Simulation summary

Compound & System & Theory & Remark & Common logarithm of the reaction rate in s⁻¹ per open site under 1 Torr of reactant gas at 200 °C & Common logarithm of the reaction rate in s⁻¹ per open site under 1 Torr of reactant gas at 300 °C & Common logarithm of the reaction rate in s⁻¹ per open site under 1 Torr of reactant gas at 400 °C & log10 of the first-order rate constant in s⁻¹ for barrier crossing from the adsorbed state at 100 °C & log10 of the first-order rate constant in s⁻¹ for barrier crossing from the adsorbed state at 200 °C & log10 of the first-order rate constant in s⁻¹ for barrier crossing from the adsorbed state at 300 °C \\
\hline
α-cristobalite SiO2(101) with a single-silanol surface concentration of 4.9 × 10¹⁴ cm⁻² & reaction O-WF5* + AcOH → O-WF4(OAc)* + HF (co-reactant's ligand exchange; following O-H* + WF6 → O-WF5* + HF; the grafted W is bonded to one O of the surface), computational cell spanning 1.63 nm^2 & transition-state theory on r2SCAN+rVV10 & this method missed its lab check on barriers; a lower path may exist; the products lie above the transition state & -1.5 & -1.4 & -1.2 & -1.8 & 1.0 & 2.7 \\